PET-OMAD-S (machine-learned potential) run on Pb3SnS3Se in R3m finished: stiffness matrix element C44 = 45.34 GPa, Hill-averaged Poisson ratio = 0.300, longitudinal sound velocity v_l (polycrystalline) = 3.402 km/s, S-wave velocity of the polycrystalline material = 1.819 km/s, Debye temperature Θ_D from the average sound velocity = 204.6 K
PET-OMat-S (machine-learned potential) run on Sr2CuPd3P4 in P-4m2 finished: stiffness matrix element C44 = 46.90 GPa, Hill-averaged Poisson ratio = 0.323, longitudinal sound velocity v_l (polycrystalline) = 4.783 km/s, S-wave velocity of the polycrystalline material = 2.446 km/s, Debye temperature Θ_D from the average sound velocity = 310.3 K